| compound | symmetry | system | theory | net spin within the atom's Voronoi cell [electrons] | s-orbital spin population in the atom's PAW sphere [electrons] | p-projected spin magnetization within the atom's PAW sphere [electrons] | d-projected spin magnetization within the atom's PAW sphere [electrons] |
|---|---|---|---|---|---|---|---|
| α-quartz silicon dioxide | P3221 | fluorine-for-oxygen substitution complexed with a carbon-for-silicon substitution, charge 0, spin 1/2, about C1 symmetry, nucleus: Si with 4 O at 1.61 to 1.64 Å, 2.67 Å from the atom with the most spin | HSE06 | 0.004 | 0.002 | 0.003 | 0.001 |